interstitial H near the interface of SiO2 on relaxed Si0.25Ge0.75(001), 0.6 Å into the Si0.25Ge0.75 from interface 2, bonded to 2 Si at charge +1, bonded to 1 Si at charge -1 by HSE06 (remark: one site in one model; its rebonding leaves an atom further out short of a bond; this method missed its lab check) -> E(+1/-1) − E_V, with E_V of Si0.25Ge0.75 0.26 eV, (+1/-1) charge transition level below the CBM of Si0.25Ge0.75 0.58 eV, thermodynamic charge-state transition energy (+1/-1) measured from the valence band top of amorphous SiO2 4.64 eV, trap level (+1/-1) below E_C of a-SiO2 2.84 eV